First-principles data

With HSE03, we obtain for hexagonal graphite (carbon) (-1% (0001) biaxial strain) a calculated band gap of 0.0 eV. Experiment gives unstrained C (graphite, P63/mmc) a band gap of 0.0 eV (0 K).

Calculations on silicon diselenide (space group P4₁2₁2, tetragonal) with PET-OMAD-S (machine-learned potential) yield an incompressibility of 18 GPa.

Calculations on Ga₄SbP₃ (space group P-43m, cubic) with GGA-PBEsol yield a longitudinal sound speed in the polycrystalline material of 5.363 km/s, a speed of sound (shear waves, polycrystal) of 3.117 km/s and a Debye temperature from elastic constants of 367.4 K.

Calculations on intermetallic LaGa₂ (space group P6/mmm, hexagonal) (constrained to the YGa₂ lattice) with SCAN yield a near-Fermi-level density of states (DOS, window half-width ≈ 0.2 eV) of 0.513 states/eV per atom and a ⟨vF⟩ of 4.826 10⁵ m/s.